DFT results

Within r²SCAN+rVV10, wurtzite AlN with B on 8.33% of the cation sites ((0001) film at -1% biaxial strain, one quasi-random Al44B4N48 cell, single domain) (remark: not checked against measurements) is found to have a piezoelectric stress coefficient e33 of 1.16 C m⁻², a piezoelectric stress coefficient e31 of -0.60 C m⁻², a piezoelectric stress coefficient e15 of -0.32 C m⁻² and a clamped-film piezoelectric coefficient e31,f of -0.91 C m⁻². wurtzite Ga0.75Sc0.25N with In on 4.17% of the cation sites (stress-free, one quasi-random Ga34Sc12In2N48 cell, single domain) was studied in r²SCAN+rVV10 (remark: not checked against measurements), where its piezoelectric stress coefficient e33 equals 1.52 C m⁻², its piezoelectric stress coefficient e31 equals -0.53 C m⁻², its piezoelectric stress coefficient e15 equals -0.29 C m⁻² and its clamped-film piezoelectric coefficient e31,f equals -1.22 C m⁻².